When the tetragonal AsBaGaRh₂ (100) surface (I4mm) (8.4 Å thin film) is calculated with r2SCAN meta-GGA, the density of states within about 0.2 eV of the Fermi level is 0.526 states/eV per atom.

When tetragonal CHfNTi (P4/mmm) is calculated with optB88-vdW, the density of states within about 0.2 eV of the Fermi level is 0.296 states/eV per atom and the mean Fermi velocity is 6.640 10⁵ m/s.

We ran HSE12s on the tetragonal In₄SnTe₅ (110) surface (I4/mmm) (12.4 Å thin film) and found that its density of states within about 0.2 eV of the Fermi level is 0.394 states/eV per atom.

When the trigonal CaCu₂Ga₂Sc (112̄0) surface (P3̄m1) (6.4 Å thin film) is calculated with r2SCAN meta-GGA, the density of states within about 0.2 eV of the Fermi level is 0.724 states/eV per atom.

When a (001) slab of Hf₂Sn (t ≈ 14 Å, outermost Hf atoms replaced with Nb) is calculated with DFT-LDA, the density of states within about 0.2 eV of the Fermi level is 1.340 states/eV per atom.

When orthorhombic Ga₂SrZn (Cmcm) is calculated with rev-vdW-DF2, the density of states within about 0.2 eV of the Fermi level is 0.361 states/eV per atom.

When the tetragonal PdTa (110) surface (P4/mmm) (9.8 Å thin film) is calculated with r2SCAN meta-GGA, the density of states within about 0.2 eV of the Fermi level is 0.923 states/eV per atom.

We ran DFT-LDA on rhombohedral CoFe₆ (R3̄) and found that its density of states within about 0.2 eV of the Fermi level is 0.943 states/eV per atom, its spin polarisation near the Fermi level is 23.59 % and its largest spin moment on one atom is 2.253 μB.